Simulation summary

r²SCAN gives tungsten-nickel glass (62 at.% W and 38 at.% Ni) (remark: a learned potential made the glass) an E-modulus of 168.412 GPa.
r²SCAN gives cobalt-boron glass (74 at.% Co and 26 at.% B) (remark: a learned potential made the glass) an E-modulus of 180.226 GPa.
r²SCAN gives iron-molybdenum-aluminum-boron glass (67 at.% Fe, 10 at.% Mo, 8 at.% Al and 15 at.% B) (remark: a learned potential made the glass) an E-modulus of 131.482 GPa.
r²SCAN gives iron-niobium-boron glass (65 at.% Fe, 19 at.% Nb and 16 at.% B) (remark: a learned potential made the glass; the density missed its lab check) an E-modulus of 132.909 GPa, a mean coordination by solid-angle shells of 12.229 and a mean bond length by solid-angle shells of 2.576 Å.
r²SCAN gives amorphous Fe61B22Ga17 (remark: a learned potential made the glass) an E-modulus of 127.767 GPa.
r²SCAN predicts that amorphous Zr73Ni14Cu13 (remark: a learned potential made the glass) has an E-modulus of 53.332 GPa.